trigonal In₄N₂PAs (#156)
functional: MS1
volume per atom: 21.1 Å³ per atom

trigonal PbRuTeO₆ (#149), ε_biax = -1% in the (0001) plane
functional: SevenNet-0 (machine-learned potential)
remark: without LO-TO splitting
highest optical phonon frequency at Γ: 563 cm^-1

hexagonal La₂AgZn₃ (#187)
functional: PBEsol+SOC
average DOS within approximately ±0.2 eV of the Fermi level: 0.805 states/eV per atom

tetragonal ZrGeO₄ (#119)
functional: r2SCAN
lowest optical-branch frequency at the BZ center (negative for an imaginary mode): 155.2 cm^-1

cubic La₄O (#221)
functional: r2SCAN
cell parameter a: 5.202 Å
volumetric mass density: 6.744 g/cm^3
average distance from each atom to its closest neighbor: 2.816 Å

trigonal SrMg₂P₂ (#164), uniaxial [0001] strain of +1.6%
functional: PBEsol
remark: without LO-TO splitting
highest optical phonon frequency at Γ: 313 cm^-1

cubic TiNbTa₄ (#216)
functional: MS1
average DOS within approximately ±0.2 eV of the Fermi level: 1.558 states/eV per atom

TaAlW6 (P4/mmm)
functional: r2SCAN
volume per atom: 16.0 Å³ per atom